First-principles data

Li2CuSbS4 [Pc], -2% biaxial strain in the (001) plane; Hartree-Fock; optical transition energy (median) 14.14 eV
AgAu3Bi4O8 [R-3m]; Hartree-Fock+SOC; calculated bandgap energy 7.5 eV
YLuAu6 [Pmm2], +0.75% axial strain in the [001] direction; hybrid DFT (HSE06); calculated bandgap energy 0.0 eV
BaNi4InO7 [F-43m], two-up, two-down spin sequence; DFT-PBEsol; calculated bandgap energy 0.0 eV
ZrTi3Ge2 [Fmm2]; DFT (r2SCAN); calculated bandgap energy 0.0 eV
antifluorite Mg2C, -1% axial strain in the [111] direction; DFT-PBEsol; atomic volume 13 A^3/atom
RbCr5S8 [C2/m], +1.5% biaxial strain in the (001) plane; DFT-PBEsol; magnetic moment 1.1 μB per atom
AuAg3 [Pmm2]; DFT-PBEsol; E_form 0.0 eV/atom
Rh2Al3In3 [Pmc21], at 6 gigapascals; DFT (r2SCAN); atomic volume 17 A^3/atom
Ti2MoCN2 [I4mm], at 8 gigapascals; DFT (r2SCAN); density of states N(E) averaged over approximately EF ± 0.4 eV 0.411 states/eV per atom
VPt7 [Fm-3m], at 4 gigapascals; CHGNet 0.3.0 (machine-learned potential); atomic volume 15 A^3/atom
Cu2HgGeSe2Te2 [Amm2], +3.6% axial strain in the [100] direction; DFT (r2SCAN); atomic volume 26 A^3/atom